First-principles data

At the r2SCAN-D4//ωB97X-D3(BJ) level, the gas-phase dissociation ZnEt(tBu) → ZnEt + tBu (remark: not checked against measurements) shows a bond dissociation energy at 0 K of 2.21 eV.
At the r2SCAN-D4//ωB97X-D3(BJ) level, the gas-phase dissociation Rh(CO)(PMe3) → Rh(PMe3) + CO (remark: not checked against measurements) shows a bond dissociation energy at 0 K of 2.05 eV.
According to r2SCAN-D4//ωB97X-D3(BJ), the gas-phase dissociation imidazole → C3H3N2 (SMILES C1=CN=C[N]1) + H (remark: not checked against measurements) has a bond dissociation energy at 0 K of 3.97 eV.
At the r2SCAN-D4//ωB97X-D3(BJ) level, the loss of OH from SnCl3(OH) to give SnCl3 in the gas phase (remark: not checked against measurements) shows a bond dissociation energy at 0 K of 3.43 eV.